| compound | space group | case | theory | remark | result |
|---|---|---|---|---|---|
| SnSe | P21/m, no. 11 | atomically thin sheet, N = 4 layers | LDA | doubtful: the cells may differ in a second way, such as a distortion that only some of them made, so their differences needn't come from the stated change | cleavage energy 0.38 J/m2 |
| In2Co (100) | Fddd, no. 70 | 7.7-Å-thick slab | HSE06 | doubtful: the cells may differ in a second way, such as a distortion that only some of them made, so their differences needn't come from the stated change | work function 3.89 eV |
| TaInBa2O6 | Fm-3m, no. 225 | Lu substitutional on Ba, 1 out of 8 | r2SCAN | - | computed widest gap near the Fermi level 4.083 eV; computed gap between filled and empty levels 0.000 eV |
| Cs4Rb4ZnHgBi4 | C2/m | - | PET-MAD-S 1.6 (machine-learned potential) | - | transverse speed of sound in a polycrystal 0.935 km/s; elastic Debye temperature 82.21 K |
| AuAgNa2Te2 (11-20) | P-6m2, no. 187 | 9.3-Å-thick slab | rMGGAC | - | ionization potential 5.65 eV |
| TiSrSb2 (11-20) | R-3m, no. 166 | 4.1-Å-thick slab | WC | - | electron affinity 3.25 eV |
| Al2AgZr2 | P4/mbm, no. 127 | - | PBEsol | - | computed band gap 0.00 eV |
| ScZnKCl6 | C2, no. 5 | - | HSE03 | - | computed band gap 5.03 eV |
| AuCoBaP (100) | P4/nmm, no. 129 | 3.8-Å-thick slab | LDA | - | density of states within about 0.2 eV of the Fermi level 0.432 states/eV per atom; largest spin moment on one atom 0.001 μB |
| Cu2NiSr (10-10) | R-3m, no. 166 | 7.1-Å-thick slab | r2SCAN+rVV10 | - | density of states within about 0.2 eV of the Fermi level 0.537 states/eV per atom |
| CuRh4Sr2Sb3 | P-4m2, no. 115 | neutral Kr in an interstitial position, 30-atom supercell, referenced to the pure elements | r2SCAN | - | formation energy 5.50 eV |
| roterbärite (BiPdCuSe3) | - | (001) surface, 20.0-Å-thick slab | PBEsol | - | surface energy 0.28 J/m2 |
| chalcopyrite GaAgS2 | - | Cd substitutional on Ga, 1 out of 8 | PBEsol | doubtful: the moment doesn't fit the electron count, so bands are partly filled on this k-mesh | net spin moment of the cell 0.678 μB; largest spin moment on one atom 0.037 μB |
| CoSn | Pm-3m | - | PBEsol | - | magnetic moment 0.30 μB/atom |
| Al4Cu2Co (010) | Cm, no. 8 | 4.1-Å-thick slab | HSE06 | doubtful | work function 4.26 eV |
| Cd6SSe5 (010) | Cmmm, no. 65 | 16.8-Å-thick slab | PET-MAD-S 1.6 (machine-learned potential) | - | surface energy 0.27 J/m2 |
| BiMnSe2Br (001) | Pnma, no. 62 | 12.7-Å-thick slab | r2SCAN+rVV10 | not the ground state | electron affinity 3.99 eV |
| double perovskite La2MgGeO6 | - | Re substitutional on Ge, 1 out of 4 | PBEsol | doubtful | computed widest gap near the Fermi level 2.151 eV |
| CuLaMg | P-62m, no. 189 | neutral vacancy on the La sublattice, 27-atom simulation cell | HSE06 | - | density of states within about 0.4 eV of the Fermi level 0.722 states/eV per atom |
| CsKCd2Sb2 | P-3m1 | - | HISS | - | computed band gap 0.99 eV |
| Zn5MgO6 | P-4m2, no. 115 | neutral vacancy on the Mg sublattice, 48-atom supercell, referenced to the pure elements | vdW-DF2 | doubtful: it includes the strain energy of another functional's geometry | formation energy 8.44 eV |
| Ni4PdPt4Fe3 | Pm, no. 6 | neutral C in an interstitial position, 24-atom supercell, referenced to the pure elements | PBEsol | - | formation energy 1.00 eV |
| Ti3Ni | Imm2 | Fe substituting for Ni, 1 in 9 | r2SCAN+SOC | - | density of states within about 0.4 eV of the Fermi level 1.081 states/eV per atom |
| ordered Cs1.5Rb0.5Te | P-4m2, no. 115 | - | HSE06 | - | computed widest gap near the Fermi level 2.506 eV; computed gap between filled and empty levels 2.506 eV |
| Ni3BaGe2 | P63/mmc, no. 194 | Ga substitutional on Ge, 1 out of 12 | HSE06 | - | substitution energy 0.31 eV |
| Cu2Ni3La | P6/mmm, no. 191 | neutral vacancy on the Cu sublattice, 36-atom supercell, referenced to the pure elements | HSE06 | doubtful: it includes the strain energy of another functional's geometry | formation energy 0.67 eV |
| Ga4AuPt3Sr2 | C222, no. 21 | Al substitutional on Ga (site 1 of 3), 1 out of 12 | r2SCAN | - | density of states within about 0.4 eV of the Fermi level 0.456 states/eV per atom |
| SnAgNi2 (100) | Ama2, no. 40 | 4.4-Å-thick slab | PET-MAD-S 1.6 (machine-learned potential) | - | surface energy 1.04 J/m2 |
| Y8SiSe3S4 | R-3m, no. 166 | - | HSE06 | - | density of states within about 0.4 eV of the Fermi level 0.309 states/eV per atom |
| Sn2TiS4Te2 | C2/m | - | r2SCAN+D3(BJ) | - | computed band gap 0.00 eV |
| ordered Mg0.75Hg0.25S | Cmmm, no. 65 | N substitutional on S (next to 2 Hg and 4 Mg), 1 out of 16 | r2SCAN | - | computed widest gap near the Fermi level 1.481 eV; computed gap between filled and empty levels 0.000 eV |
| B11 AuTi | - | Al substitutional on Ti, 1 out of 16 | SG4 | - | density of states within about 0.4 eV of the Fermi level 0.642 states/eV per atom |